DFT results

Q: What does transition-state theory on r²SCAN+rVV10 give for the reaction GaCl3 → GaCl2* + Cl* at a full inhibitor layer of (dimethylamino)trimethylsilane (bound by SiMe3(NMe2) + H* → SiC3H9* + C2H7N; 2.5 per nm²), less one molecule per cell, on OH-terminated amorphous HfO2 (6.7 OH nm⁻²) (1.19 nm² cell, gas at 10 Pa) (remark: not checked against measurements; from a constrained structure, not a true saddle; one patch of a glass that a learned potential made; with estimated vibrations)?
A: The log10 of the prefactor of the reaction from the adsorbed state in s⁻¹ at 250 °C is 13.1.

Task: estimate the transition-state theory on r²SCAN+rVV10 result for the reaction MoCl5 → MoCl4* + Cl* at a full inhibitor layer of 1,3-diisopropylimidazol-2-ylidene (bound by IiPr → C9H15N2* + ½ H2; 1.7 per nm²) on pristine TiN(100) (1.78 nm² cell, gas at 10 Pa) (remark: not checked against measurements; its electronic state is in doubt; no saddle was found; the product can fall back, so it assumes a further step that takes 1 s; the products lie above the transition state; with estimated vibrations).
Answer: log10(r_net / s⁻¹) per site at 250 °C, competing reactions neglected -8.0, log10(r_net / s⁻¹) per site at 400 °C, competing reactions neglected -6.2 and log10(r_net / s⁻¹) per site at 550 °C, competing reactions neglected -5.1